First-principles data

Formula; System; Method; Remark; Si-29 contact hyperfine constant [MHz]; Anisotropic part b of the silicon-29 hyperfine interaction (where A∥ = a + 2b) [MHz]
3C-SiC; Mn substituting for Si (Mn_Si), 3C polytype, charge 0, spin 3/2, about Cs symmetry, nucleus: Si with 4 C at 1.87 to 1.89 Å, 3.12 Å from the atom with the most spin, mean of 2 alike; HSE; the isotropic part lacks core polarization; -14.7; -1.04